r²SCAN run on ZnSe (F-43m), undissociated 60° dislocation, dislocation with b = 1/2⟨110⟩ lying along ⟨110⟩ in the (111) slip plane, lowest-lying core structure located, periodic dipole model, 19 Å between cores (remark: not checked against measurements; the cell has little or no gap, so it may not be converged) finished: shortest Zn-Se bond length at the Zn core = 2.35 Å, maximum Zn–Se bond length at the Zn core = 2.65 Å, shortest Zn-Zn bond length at the Zn core = 2.50 Å, maximum Zn–Zn bond length at the Zn core = 2.55 Å